Computed values

According to transition-state theory on rev-vdW-DF2//r2SCAN+rVV10, the reaction O-H* + GaCl3 → O-GaCl2* + HCl at a full inhibitor layer of (dimethylamino)trimethylsilane (bound by SiMe3(NMe2) + H* → SiC3H9* + C2H7N; 2.5 per nm²) on amorphous HfO₂ with 6.7 OH/nm² (surface cell area 1.19 nm², p = 10 Pa) (remark: not checked against measurements; from a constrained structure, not a true saddle; one patch of a glass that a learned potential made; the top may be a constrained point on the way into the layer; with estimated vibrations) has a Arrhenius activation energy of the reaction from the adsorbed state (250 °C) of 1.42 eV, a log10 of the rate constant of the reaction from the adsorbed state in s⁻¹ (250 °C) of -0.6 and a log10 of the reaction probability per collision (250 °C) of -4.5.

At the rev-vdW-DF2//r2SCAN+rVV10 level, the reaction Ru(EtCp)* + H2 → RuH* + EtCpH on TiN(111), with a full layer of O in the places of the next N, and H on one O in three, carrying the product of O-H* + Ru(EtCp)2 → O-Ru(EtCp)* + EtCpH (A = 0.93 nm² per cell) (remark: not checked against measurements; a structure isn't fully relaxed; the precursor's own reaction is doubtful) shows a reaction energy (from the separated reactants to the adsorbed products) of 0.51 eV, a reaction energy (from the separated reactants to the separated products) of 2.60 eV and a desorption energy of the gaseous product of 2.09 eV.

According to transition-state theory on optB88-vdW//r2SCAN+rVV10, the reaction HfCp(NMe2)3 → C11H22HfN3* + H* (by C-H scission; HfCp(NMe2)3 = (cyclopentadienyl)tris(dimethylamido)hafnium) at a full inhibitor layer of (dimethylamino)dimethyl(octyl)silane (bound by SiMe2(nOct)(NMe2) → SiC12H28N* + ½ H2; 1.3 per nm²) on Cu (111), bare (surface cell area 1.48 nm², p = 10 Pa) (remark: not checked against measurements; a product has no bond to the surface, and might desorb; assumes that the H is carried off; the inhibitors move aside, over an unknown barrier; with estimated vibrations) has a log10 of the net rate per site in s⁻¹, ignoring competing reactions (150 °C) of -7.2, a log10 of the net rate per site in s⁻¹, ignoring competing reactions (250 °C) of -6.4 and a log10 of the net rate per site in s⁻¹, ignoring competing reactions (350 °C) of -5.7.

At the rev-vdW-DF2//r2SCAN+rVV10 level, the reaction [C2H6N]* + WF6 → F* + [C2H6N]WF5 at a full inhibitor layer of bis(dimethylamino)dimethylsilane (bound by SiMe2(NMe2)2 → SiC4H12N* + C2H6N*; 1.3 per nm²) on bare W(110) (1.48 nm² cell) (remark: not checked against measurements; a lower path may exist; an unconfirmed saddle; other bonds change too) shows a transition-state energy (relative to the separated reactants) of -0.28 eV and an activation barrier (from the adsorbed state) of 0.25 eV.

According to r2SCAN+rVV10, the reaction MoO2Cl2 → MoOCl2* + O* at a full inhibitor layer of aniline (bound by aniline → C6H6N* + ½ H2; 3.9 per nm²) on Mo(110)-(2×1)-O (0.5 ML, threefold hollow sites) (A = 1.82 nm² per cell) (remark: not checked against measurements) has a reaction energy (from the separated reactants to the adsorbed products) of -0.50 eV.

At the transition-state theory on optB88-vdW//r2SCAN+rVV10 level, the reaction HfCl4 → HfCl3* + Cl* at a full inhibitor layer of p-toluidine (bound by toluidine → C7H8N* + ½ H2; 1.9 per nm²), less one molecule per cell, on Ru (0001), bare (surface cell area 1.57 nm², p = 10 Pa) (remark: not checked against measurements; with estimated vibrations) shows a log10 of the rate constant of the reaction from the adsorbed state in s⁻¹ (250 °C) of 12.3.

At the transition-state theory on ωB97M-V//r2SCAN+rVV10 level, the reaction [C6H5O3P]H* + Ru(EtCp)2 → [C6H5O3P]Ru(EtCp)* + EtCpH (Ru(EtCp)2 = bis(ethylcyclopentadienyl)ruthenium) at a full inhibitor layer of phenylphosphonic acid (bound by PhPO3H2 + OH* → PC6H6O3* + H2O; 3.4 per nm²), less one molecule per cell, on amorphous SiO₂ with 4.1 OH/nm² (surface cell area 1.45 nm², p = 10 Pa) (remark: not checked against measurements; an unconfirmed saddle; one patch of a glass that a learned potential made; the slab has a lower form; with estimated vibrations) shows a log10 of the rate constant of the reaction from the adsorbed state in s⁻¹ (250 °C) of -16.0.